1. monoclinic hafnium oxide, (Nb_{Hf} + Sr_{Hf}) complex, charge 0, spin 1/2, about C1 symmetry, nucleus: Hf with 7 O at 1.97 to 2.41 Å, 2.09 Å from the atom with the most spin: HSE (remark: this charge is never the stable one; the isotropic part lacks core polarization) ¹⁷⁷Hf Fermi contact hyperfine interaction -24.3 MHz, ¹⁷⁷Hf dipolar HFC A_dip (A∥ = A_iso + 2A_dip) -0.99 MHz